First-principles data

formula; space group; system; theory; remark; result
Hf2CoNi3Si4; Cm, No. 8; (010)-oriented surface, 3.7 Å thick; DFT (PBEsol); doubtful: the cells may differ in a second way, such as a distortion that only some of them made, so their differences needn't come from the stated change; workfunction 4.47 eV
GeSi2N4; P21/m, No. 11; (010)-oriented surface, 6.0 Å thick; DFT-LDA; -; VBM depth below vacuum 6.33 eV
ZnO; P63mc, No. 186; -; r2SCAN meta-GGA; -; "a-axis length 3.234 angstrom; cell length c 10.49 angstrom"
ordered In0.5Al0.25Ga0.25P0.5As0.5; Fmm2, No. 42; Pb_Al, 1-in-4 replacement; PET-OMat-S (machine-learned potential); -; substitutional energy 1.77 eV
Ti2GeO6; C2; -; DFT (PBEsol); -; heat of formation -2.58 eV per atom
Hf2ZrCN2; Imm2, No. 44; (010)-oriented surface, 9.1 Å thick; DFT (PBEsol); -; "mean nearest-neighbor separation 2.178 angstrom; film thickness measured between the outermost atomic centers 6.910 angstrom; shortest interatomic distance 2.084 angstrom"
Al4HfZrC5; R3m, No. 160; N_C (site 4 of 5), doped with 20% nitrogen; r2SCAN meta-GGA; -; average DOS within approximately ±0.4 eV of the Fermi level 0.079 states/eV per atom
Sn3GeS8; I-42m; -; PBE+D3(BJ); -; heat of formation -0.42 eV per atom